Simulation summary

Formula; Symmetry; System; Functional; Remark; Result
bare Ru(0001) surface; -; "bis(cyclopentadienyl)ruthenium adsorbed on a full inhibitor layer of acetylacetone (enol) (bound by Hacac → C5H7O2* + ½ H2; 2.5 per nm²), lateral cell area: 1.57 nm²"; transition-state theory on optB88-vdW//r2SCAN+rVV10; "not checked against measurements; with estimated vibrations"; "Arrhenius activation energy E_a,des for desorption of the intact molecule, T = 250 °C 0.83 eV; log10(k_des/s⁻¹) for molecular desorption at 150 °C 6.4; log10(k_des/s⁻¹) for molecular desorption at 250 °C 8.3; log10(k_des/s⁻¹) for molecular desorption at 350 °C 9.6"
diamond cubic Si; -; divacancy (V2), charge -1, spin 1/2, about Cs symmetry, nucleus: Si with 4 Si at 2.36 to 2.37 Å, 3.9 Å from the atom with the most spin, mean of 2 alike; r2SCAN on HSE06 geometries; "the ground state is unsure; may not be the lowest state of this charge; may be spin-contaminated; not the lowest state that a search found"; ∫(ρ↑ − ρ↓) dV over the atom's Voronoi cell 0.027 electrons
gaseous Si(OH)2(OEt)2⁺; -; doublet, cation of: diethoxydihydroxysilane; ωB97X-D3(BJ); -; "lowest Hirshfeld spin population on one ethoxo ligand 0.07; highest Hirshfeld spin population on one ethoxo ligand 0.91"
the gas-phase dissociation FeCp(CO) → FeCp + CO; -; -; B2GP-PLYP-D3(BJ)//ωB97X-D3(BJ); "not checked against measurements; spin-contaminated; a ground state's spin is unsure"; dissociation energy at 0 K 1.49 eV
Ti at the Cu(111)/TaN(0001) coincidence interface with N-terminated WC-type TaN; -; lowest-energy site, one solute atom per 0.66 nm², 4:3 surface unit cell match, twist angle 30°, TaN strain -0.6% and -0.6%; DFT-r2SCAN; "an idealized interface, with no sites tried inside the TaN; the two sides sheared, so it depends on the coverage"; "minimum Ti-N distance from the solute 1.93 Å; minimum Ti-Cu distance from the solute 2.54 Å; Bader charge on the Ti solute atom 1.71 e; Hirshfeld magnetic moment of the Ti solute 0.00 μB; atomic volume of the Ti solute (Voronoi) 10.8 Å3"
gaseous MoMe; -; name: methylmolybdenum; binary-encounter-Bethe (BEB) theory on Hartree-Fock orbitals with an ωB97M-V threshold; "not checked against measurements; Hartree-Fock's electronic state may differ from DFT's"; "k_ion (Maxwellian electrons, k_BT = 2 eV) 8.8e-16 m³/s; k_ion (Maxwellian electrons, k_BT = 3 eV) 4.7e-15 m³/s; k_ion (Maxwellian electrons, k_BT = 5 eV) 2.2e-14 m³/s; k_ion (Maxwellian electrons, k_BT = 10 eV) 8.6e-14 m³/s"
the reaction IrCp(CO)2* → IrCp(CO)* + CO* on Al/Ir-terminated IrAl(110); -; -; harmonic transition-state theory on rev-vdW-DF2; this method missed its lab check on barriers; "log10(k_1/s⁻¹), forward step, T = 200 °C 9.9; log10(k_1/s⁻¹), forward step, T = 300 °C 10.4; log10(k_1/s⁻¹), forward step, T = 400 °C 10.8; log10 k_b (s⁻¹ per site, unit coverages) at 300 °C 4.0; log10 of the reaction probability per gas-surface collision at 300 °C 0.0"
unsupported 6-cation-layer (001) slab cleaved from ferroelectric o-HfO2 (Pca21); -; polar c axis, 1×2 cell, 2 OH⁻ on the P+ face and 2 H⁺ on the P− face, 2 In_Hf + 1 V_O per 52 Å² cell, In in the outermost cation layer of the P− face; LDA on r2SCAN+rVV10 geometries; not checked against measurements; solution energy (taking up bixbyite In2O3 and giving off monoclinic HfO2) -0.374 eV per In
thermal ALD of TiAl on Al-terminated γ-TiAl(110) from Ti(CH3CH(CH3)O)4, then Al(C2H5)3; -; doses: 10 Pa for 2 s then 100 Pa for 10 s, with 5 s purges; a mean-field microkinetic model on optB88-vdW//rev-vdW-DF2 (worse than guessing on published processes); "this model missed its lab check; the model has no sink for the precursor's carbon, so any that stays limits growth; saturation is unsure, as dense layers rebuild the surface; no growth of TiAl, with solid TiC favoured; that may be false, as this functional puts deposition too far uphill"; "net Al growth per cycle at 100 °C 0.00 atoms/nm²; net Ti growth per cycle at 100 °C 0.00 atoms/nm²"
wurtzite GaN; P63mc; interstitial Mo; DFT-HSE06; "a lower state may be missing; this method missed its lab check on levels"; full width at half maximum of the emission band at 300 K for electron capture at charge +3 0.51 eV
hydroxylated monoclinic HfO2(-111), with 2.3 terminal OH and 2.3 bridging OH per nm²; -; "C atom (bonded to O and Ru; one of 3 alike) of intact adsorbed tricarbonyl(1,3-cyclohexadiene)ruthenium, coverage 0.76 per nm²"; PBEsol ΔSCF on r2SCAN+rVV10 geometries; "not checked against measurements; less sure, as electrons probably drifted into a level that the hole pulls down"; core-level C 1s binding-energy shift (relative to C bonded to O and Ru in gaseous Ru(chd)(CO)3) -0.29 eV
gas-phase reaction Al(CH3CH(CH2)CH3)Br2 → Al(CH3)Br2 + CH3CHCH2; -; -; ωB97M-V//PBE0-D3(BJ); this method missed its lab check on main-group barriers; single-step activation enthalpy at 298 K 149.0 kJ mol⁻¹